{"compound": "ScTaInC", "space_group": "P-6m2, #187", "method": "LDA (VWN)", "density of states within about 0.4 eV of the Fermi level [states/eV per atom]": 0.390}
{"compound": "CdMnSSe", "space_group": "R3m, #160", "method": "DFT (PBEsol)", "density of states within about 0.4 eV of the Fermi level [states/eV per atom]": 0.181, "largest spin moment on one atom [μB]": 4.131}
{"compound": "TaGe2", "space_group": "P6_222, #180", "system": "substitutional zinc impurity at the germanium site, with 16.7% zinc", "method": "LAK", "density of states within about 0.4 eV of the Fermi level [states/eV per atom]": 0.273}
{"compound": "ordered Hf0.5Ti0.5C", "space_group": "R-3m, #166", "system": "neutral hafnium vacancy, 28 atoms per supercell", "method": "DFT (PBEsol)", "density of states within about 0.4 eV of the Fermi level [states/eV per atom]": 0.288}